Simulation summary

RPBE predicts that tetragonal TiAl (titanium aluminide) in P4/mmm (CuAu-type (L1₀), relaxed shear in the (111)[11-2] slip system) (remark: not checked against measurements; in r2SCAN an instability sets in before the peak) has a critical engineering shear strain at the stress peak of 21 %. PBEsol predicts that hexagonal WC (tungsten carbide) in P-6m2 (WC-type phase, under pure shear stress on (10-11) along [-12-10]) (remark: not checked against measurements) has a critical engineering shear strain at the stress peak of 21 %. PBEsol predicts that hexagonal VSi2 (vanadium disilicide) in P6222 (C40-type structure, fully relaxed shear deformation in the (0001)[01-10] system) (remark: not checked against measurements) has a critical engineering shear strain at the stress peak of 21 %.